silver(I) arsenate (space group P-1), neutral Ag interstitial (Ag_{i}), supercell of 32 atoms / r2SCAN / largest shift of a host atom: 1.293 Å
Hf2ZrTi2S10 (space group P-3m1), neutral F interstitial, 45-atom cell / r2SCAN+D3(BJ) / largest shift of a host atom: 0.480 Å
SrYPt2P2 (space group P-3m1), neutral B interstitial (B_{i}), supercell of 24 atoms / r2SCAN / largest shift of a host atom: 0.445 Å
ordered HfSnS1.5Se2.5 (space group P3m1), neutral Hf interstitial (Hf_{i}), supercell of 36 atoms / r2SCAN+D3(BJ) / largest shift of a host atom: 0.415 Å
Si3Ge2Sn (space group P1), neutral Si vacancy (VSi) (site 4 of 6), supercell of 48 atoms / r2SCAN / largest shift of a host atom: 2.259 Å
Hf2Zr3Sb3 (space group P63/mcm), neutral H interstitial (H_{i}), supercell of 32 atoms / r2SCAN / largest shift of a host atom: 0.209 Å
Ca3Cu4 (space group R-3), neutral Ca interstitial, 28-atom cell / PBEsol (remark: doubtful: the cell, or its vacuum, may be too small for this result) / largest shift of a host atom: 2.361 Å
Ca2HfTaN4 (space group P2/m), neutral N interstitial (N_{i}), supercell of 32 atoms / r2SCAN / largest shift of a host atom: 0.468 Å
CaMg2Cu4 (space group I4/mmm), neutral Cu vacancy (VCu), supercell of 28 atoms / r2SCAN / largest shift of a host atom: 0.208 Å
Ta3Pt (space group Pm-3n), neutral O interstitial, 32-atom cell / r2SCAN / largest shift of a host atom: 0.162 Å
Fe2PdAl2B2 (space group Cmmm), neutral B vacancy, 35-atom cell / PBEsol / largest shift of a host atom: 0.135 Å
Pt3SeS3Te2 (space group P3m1), neutral S interstitial (S_{i}), supercell of 36 atoms / r2SCAN+D3(BJ) / largest shift of a host atom: 0.690 Å
ordered MoSSe0.75Te0.25 (space group Cm), neutral Te interstitial (Te_{i}), supercell of 24 atoms / r2SCAN+D3(BJ) / largest shift of a host atom: 2.909 Å
PbBAsO5 (space group P31), neutral O vacancy (VO) (site 2 of 5), supercell of 24 atoms / r2SCAN / largest shift of a host atom: 0.428 Å
CrPSe4 (space group P-1), neutral Li interstitial (Li_{i}), supercell of 36 atoms / r2SCAN+rVV10 / largest shift of a host atom: 0.390 Å
Sn3Ge2SiN8 (space group R3m), neutral N vacancy (site 4 of 4), 56-atom cell / r2SCAN / largest shift of a host atom: 0.056 Å